Q: What does PBEsol give for cubic Pt3 Ru1 (Pm-3m) (remark: without LO-TO splitting)?
A: The maximum zone-center phonon frequency (no LO-TO splitting) is 200 cm-1.

Q: What does r2SCAN give for Sn2Ge5Si (P3m1) (+1.5% uniaxial strain along [0001]) (remark: without LO-TO splitting)?
A: The maximum zone-center phonon frequency (no LO-TO splitting) is 369 cm-1.

Q: What does HSE06 give for CaMn2As2 (P-3m1) (+3% biaxial strain in the (0001) plane, other dimensions held) (remark: not the ground state; without LO-TO splitting)?
A: The maximum zone-center phonon frequency (no LO-TO splitting) is 207 cm-1.

Task: estimate the MACE-MPA-0 (machine-learned potential) result for L10 VIr (P4/mmm) (+3.6% shear strain between [110] and [001]) (remark: without LO-TO splitting).
Answer: maximum zone-center phonon frequency (no LO-TO splitting) 221 cm-1

Task: estimate the r2SCAN result for rhombohedral Cu4 P3 Rb1 (R-3m) (remark: without LO-TO splitting).
Answer: maximum zone-center phonon frequency (no LO-TO splitting) 338 cm-1

Q: What does PBEsol give for Ge2BiInSe5 (Cm) (remark: without LO-TO splitting)?
A: The maximum zone-center phonon frequency (no LO-TO splitting) is 189 cm-1.

Task: estimate the HSE06 result for Gd3ScN (Pm-3m) (remark: without LO-TO splitting).
Answer: maximum zone-center phonon frequency (no LO-TO splitting) 240 cm-1

Task: estimate the PBEsol result for In4PSb3 (R3m) (-4.5% biaxial strain in the (0001) plane, other dimensions held) (remark: without LO-TO splitting).
Answer: maximum zone-center phonon frequency (no LO-TO splitting) 320 cm-1

Q: What does PBEsol give for Hf2ZrRh (P4/mmm) (-1.6% uniaxial strain along [110]) (remark: without LO-TO splitting)?
A: The maximum zone-center phonon frequency (no LO-TO splitting) is 189 cm-1.

Q: What does HSE06 give for rhombohedral Ag2 C1 V2 (R-3m) (remark: without LO-TO splitting)?
A: The maximum zone-center phonon frequency (no LO-TO splitting) is 731 cm-1.

Task: estimate the r2SCAN result for TaW3Mo4 (Pmmm) (+1.5% biaxial strain in the (100) plane) (remark: without LO-TO splitting).
Answer: maximum zone-center phonon frequency (no LO-TO splitting) 251 cm-1

Task: estimate the r2SCAN result for tetragonal Ag1 Al2 Cu1 S4 (I-42m) (remark: without LO-TO splitting).
Answer: maximum zone-center phonon frequency (no LO-TO splitting) 454 cm-1

Task: estimate the r2SCAN result for RbHgAlF6 (P312) (on the lattice of RbHgGaF6) (remark: without LO-TO splitting).
Answer: maximum zone-center phonon frequency (no LO-TO splitting) 548 cm-1

Q: What does PBEsol give for InGaBSb3 (Cc) (remark: without LO-TO splitting)?
A: The maximum zone-center phonon frequency (no LO-TO splitting) is 530 cm-1.

Task: estimate the r2SCAN result for triclinic As1 Ga1 S1 Se3 (P1) (remark: without LO-TO splitting).
Answer: maximum zone-center phonon frequency (no LO-TO splitting) 381 cm-1

Q: What does PBEsol give for orthorhombic Ag1 Te1 Tl1 (Pnma) (remark: without LO-TO splitting)?
A: The maximum zone-center phonon frequency (no LO-TO splitting) is 142 cm-1.